Computed values

We ran HSE06 ΔSCF on r2SCAN geometries on a Zn atom (neighbours O at 1.95, 2.01 and 2.08 Å; H at 1.64 Å; nearest metal Zn at 3.01 Å; 1.64 Å from the defect) at interstitial H (charge -1; as H on metal; nearest metals Zn at 1.6 Å, Zn at 1.8 Å, In at 2.7 Å, Zn at 3.2 Å and Zn at 3.6 Å) in amorphous InGaZnO4 (cooled at 270 K/ps) (remark: not checked against measurements; a learned potential made the glass; the structure isn't a minimum in HSE06; usually not the lowest form at this charge; without the cell's charged background, about 0.2 eV higher per unit of positive charge) and found that its Zn 2p BE shift vs. mean Zn BE of the defect-free film is -0.11 eV.